Computed values

Within CCSD(T)//ωB97X-D3(BJ), neutral loss of CO on electron ionization of gaseous Ru(CO)2(N2) (products: Ru(CO)(N2)⁺ + CO + 2 e⁻) (remark: not checked against measurements; a large triples correction) is found to have a 0 K thermochemical threshold energy of 9.26 eV.
Within CCSD(T)//ωB97X-D3(BJ), dissociative ionization of gas-phase GaHBr by electron impact to give GaBr⁺ + H + 2e⁻ (remark: not checked against measurements) is found to have a 0 K thermochemical threshold energy of 10.59 eV.
the gas-phase dissociative electron attachment e⁻ + MoO(NH2) → MoO + NH2⁻ was studied in r2SCAN-D4//ωB97X-D3(BJ) (remark: not checked against measurements), where its 0 K thermochemical threshold energy equals 3.36 eV.
Within B2GP-PLYP-D3(BJ)//ωB97X-D3(BJ), the reaction SnF4(PH3)(g) + e⁻ → SnF3(PH3)⁻(g, weakly bound fragment complex) + F(g) (remark: not checked against measurements) is found to have a 0 K thermochemical threshold energy of 0.72 eV.
Within CCSD(T)//ωB97X-D3(BJ), dissociative ionization of gas-phase ReO3Cl by electron impact to give ReO3⁺ + Cl + 2e⁻ (remark: not checked against measurements; some of this molecule's thresholds have a large triples correction) is found to have a 0 K thermochemical threshold energy of 14.56 eV.
the gas-phase dissociative ionization e⁻ + Al(iPr)Cl2 → AlCl2 + iPr⁺ + 2 e⁻ was studied in ωB97M-V//ωB97X-D3(BJ) (remark: not checked against measurements), where its 0 K thermochemical threshold energy equals 10.44 eV.
Within B2GP-PLYP-D3(BJ)//ωB97X-D3(BJ), dissociative ionization of gas-phase SnCl4 by electron impact to give SnCl3⁺ + Cl + 2e⁻ (remark: not checked against measurements) is found to have a 0 K thermochemical threshold energy of 12.17 eV.
Within PBE0-D3(BJ)//ωB97X-D3(BJ), dissociative ionization of gas-phase SbF5 by electron impact to give SbF4⁺ + F + 2e⁻ (remark: not checked against measurements) is found to have a 0 K thermochemical threshold energy of 14.00 eV.
electron-induced heterolytic cleavage of gas-phase V(SH) into the V cation and the SH anion was studied in CCSD(T)//ωB97X-D3(BJ) (remark: not checked against measurements), where its 0 K thermochemical threshold energy equals 7.66 eV.
Within r2SCAN-D4//ωB97X-D3(BJ), the gas-phase dissociative ionization e⁻ + RhCp(CO)2 → Rh(CO)2⁺ + Cp + 2 e⁻ (remark: not checked against measurements; a ground state's spin is unsure) is found to have a 0 K thermochemical threshold energy of 11.73 eV.
the gas-phase ion-pair formation e⁻ + AlMeF2 → AlF2⁻ + CH3⁺ + e⁻ was studied in r2SCAN-D4//ωB97X-D3(BJ) (remark: not checked against measurements), where its 0 K thermochemical threshold energy equals 11.73 eV.
Within ωB97M-V//ωB97X-D3(BJ), the gas-phase dissociative ionization e⁻ + GeCl3(NHtBu) → GeCl3 + NHtBu⁺ (rearranged) + 2 e⁻ (remark: not checked against measurements) is found to have a 0 K thermochemical threshold energy of 8.29 eV.
Within CCSD(T)//ωB97X-D3(BJ), dissociative ionization of gas-phase CHF2CF2 by electron impact to give C2HF3⁺ + F + 2e⁻ (parent molecule: 1,1,2,2-tetrafluoroethyl radical) (remark: not checked against measurements) is found to have a 0 K thermochemical threshold energy of 12.57 eV.
the gas-phase dissociative electron attachment e⁻ + AlMe(vinyl) → Al(vinyl) + CH3⁻ was studied in PBE0-D3(BJ)//ωB97X-D3(BJ) (remark: not checked against measurements), where its 0 K thermochemical threshold energy equals 2.03 eV.
the gas-phase ion-pair formation e⁻ + Hf(OMe)4(PH3) → Hf(OMe)4⁻ + PH3⁺ + e⁻ was studied in ωB97M-V//ωB97X-D3(BJ) (remark: not checked against measurements), where its 0 K thermochemical threshold energy equals 10.70 eV.
the gas-phase ion-pair formation e⁻ + HfCl → Hf⁺ + Cl⁻ + e⁻ was studied in B2GP-PLYP-D3(BJ)//ωB97X-D3(BJ) (remark: not checked against measurements; includes a large, rough spin-orbit shift; spin-contaminated; an atom's spin-orbit lowering may be too small), where its 0 K thermochemical threshold energy equals 8.07 eV.
Within CCSD(T)//ωB97X-D3(BJ), the gas-phase dissociative ionization e⁻ + TeOF3 → TeOF2 + F⁺ + 2 e⁻ (remark: not checked against measurements) is found to have a 0 K thermochemical threshold energy of 19.11 eV.
Within PBE0-D3(BJ)//ωB97X-D3(BJ), the gas-phase dissociative ionization e⁻ + SiF3(dmae) → SiF2(dmae) + F⁺ + 2 e⁻ (dmae: 2-dimethylaminoethoxo) (remark: not checked against measurements) is found to have a 0 K thermochemical threshold energy of 23.99 eV.
Within PBE0-D3(BJ)//ωB97X-D3(BJ), the gas-phase ion-pair formation e⁻ + GeH2MeCl → GeHMeCl⁺ + H⁻ + e⁻ (remark: not checked against measurements) is found to have a 0 K thermochemical threshold energy of 10.22 eV.
Within ωB97M-V//ωB97X-D3(BJ), the gas-phase dissociative electron attachment e⁻ + NBr2 → NBr + Br⁻ (remark: not checked against measurements) is found to have a 0 K thermochemical threshold energy of -1.74 eV.
Within B2GP-PLYP-D3(BJ)//ωB97X-D3(BJ), the gas-phase DEA reaction SnFCl + e⁻ → SnCl + F⁻ (remark: not checked against measurements) is found to have a 0 K thermochemical threshold energy of 1.71 eV.
Within CCSD(T)//ωB97X-D3(BJ), the electron-induced dipolar dissociation of gaseous MoF(NH2) into F⁻ and Mo(NH2)⁺ (remark: not checked against measurements) is found to have a 0 K thermochemical threshold energy of 9.00 eV.
OH⁻ formation from GeH2(OH)2 by gas-phase DEA with loss of neutral GeH2(OH) was studied in PBE0-D3(BJ)//ωB97X-D3(BJ) (remark: not checked against measurements), where its 0 K thermochemical threshold energy equals 2.71 eV.
the gas-phase dissociative ionization e⁻ + HfCl3(NHtBu) → HfCl2(NHtBu)⁺ (rearranged) + Cl + 2 e⁻ was studied in r2SCAN-D4//ωB97X-D3(BJ) (remark: not checked against measurements), where its 0 K thermochemical threshold energy equals 11.71 eV.